compound, space group, system, method, remark, mean electron mass [electron masses]
HfGe2SiO8, Immm, -, LAK, -, 0.34
TlNbOBr4, C2, -, rVV10, -, 0.87
Cu2In2Se3S, C2, -, DFT-HSE06, -, 0.10
Cu2ZnCdGa2S6, P1, -, DFT (LDA), -, 0.09
GeBi2Se4, R3m, -, TASK, -, 0.27
CdHgMg4S4Se2, Pm, -, AK13, -, 0.40
RbKMn2Cl6, Cmmm, -, DFT-r2SCAN, doubtful, 1.27
LaBi2Sc3O9, Cm, -, TASK, -, 1.23
Fr2Pd3Te4, Fmmm, -, DFT-PBEsol, doubtful, 0.60
PbAl2TiO6, C2/c, -, DFT-PBEsol, -, 1.84
SrCaSO, I4_1md, -, DFT-PBEsol, -, 0.47
cadmium dichloride (CdCl2), Fdd2, -, optPBE-vdW, -, 0.46
PbFAt, P4/nmm, -, rev-vdW-DF2, -, 0.37
ZrBrCl, P2_1/m, "atomically thin sheet, 2-layer", DFT (LDA), doubtful, 0.50
CsRbSb2S4, C2, -, DFT-r2SCAN, -, 0.64
RbBr2Cl, Cm, -, mTASK, doubtful, 1.17